Calculations on F substituting for O in ordered Hf$_{0.5}$Zr$_{0.5}$O$_{2}$ (Cmmm) (4g site, 1 × Hf + 2 × Zr at avg. 2.10 Å) with DD-RSH-CAM yield a nearest-neighbour F–Hf distance, charge state +1 of 2.23 Å, a displacement of F from the lattice site in charge state +1 of 0.02 Å, a nearest-neighbour F–Hf distance, charge state 0 of 2.21 Å, a displacement of F from the lattice site in charge state 0 of 0.04 Å, a nearest-neighbour F–Hf distance, charge state -1 of 2.17 Å and a displacement of F from the lattice site in charge state -1 of 0.46 Å.

Calculations on an interstitial F atom in 1T-hafnium disulphide (P$\bar{3}$m1) with DD-RSH-CAM yield a nearest-neighbour F–Hf distance, charge state +1 of 2.07 Å and a nearest-neighbour F–Hf distance, charge state -1 of 2.15 Å.

Calculations on F substituting for O in monoclinic hafnium dioxide (P2$_{1}$/c) (Wyckoff position 4e, coordinated by 3 Hf and 1 O at an average distance of 2.19 Å) with r²SCAN (remark: this charge state isn't settled) yield a nearest-neighbour F–Hf distance, charge state 0 of 2.18 Å, a displacement of F from the lattice site in charge state 0 of 0.06 Å, a nearest-neighbour F–Hf distance, charge state -1 of 2.11 Å and a displacement of F from the lattice site in charge state -1 of 0.20 Å.

With r²SCAN, we obtain for F substituting for O in zircon-type hafnium orthosilicate a nearest-neighbour F–Hf distance, charge state -1 of 2.06 Å and a displacement of F from the lattice site in charge state -1 of 0.12 Å.